Computed values

According to r2SCAN meta-GGA, the Sn2MoO6 (011) surface (No. 65) has a surface energy of 0.83 J/m2.